First-principles data

We ran r²SCAN on PtSi [R-3m] and found that its width of hyperbolic range is 0.00 eV and its mean interband ε2 from 800 to 2500 nm is 20.